Calculated properties

| Crystal | Space group | Theory | Frequency of the most intense IR-active phonon [cm⁻¹] | IR intensity of the most intense mode [km/mol] | Infrared intensity sum [km/mol] | Maximum polar LO phonon wavenumber [cm⁻¹] |
|---|---|---|---|---|---|---|
| CuMgInTe3 | Cm | r2SCAN+rVV10 and r2SCAN | 265 | 219 | 929 | 279 |
| C6H15BrN3NaO3 | P31c | r2SCAN+rVV10 and r2SCAN | 3458 | 3545 | 8265 | 3524 |
| CaSO4 | P6422 | r²SCAN | 1101 | 1391 | 3536 | 1231 |
| SnSe5 | C2/m | r2SCAN+rVV10 and r2SCAN | 20 | 1651 | 3441 | 270 |
| PdP2O6 | Pmna | r²SCAN | 1020 | 2631 | 7475 | 1293 |
| MnSiO3 | C2/c | r2SCAN+U and HSE06 | 912 | 640 | 3600 | 1105 |
| SrTe2F10 | C2/c | r2SCAN+rVV10 and r2SCAN | 394 | 474 | 3966 | 634 |
| Ba4SrO5 | I4/m | r²SCAN | 125 | 3209 | 7284 | 421 |
| Hg3AsSe4Br | P63mc | r2SCAN+rVV10 and r2SCAN | 139 | 379 | 1136 | 272 |
| AgC6F5 | Cmcm | r2SCAN+rVV10 and r2SCAN | 1440 | 974 | 2815 | 1642 |
| gamma-B | - | r²SCAN | 309 | 69.3 | 166 | 1103 |
| RbLaF4 | Pnma | r²SCAN | 211 | 323 | 1457 | 411 |
| GaBr2 | Pnna | r2SCAN+rVV10 and r2SCAN | 263 | 62.4 | 361 | 294 |
| AgMnPdO4 | Imma | r2SCAN+U and HSE06 | 478 | 1328 | 4193 | 604 |
| BaTmFe4O7 | P21 | r2SCAN+U and HSE06 | 344 | 864 | 8856 | 653 |
| Ba3SrCa2Te6 | C2/m | r2SCAN+rVV10 and r2SCAN | 137 | 490 | 2256 | 194 |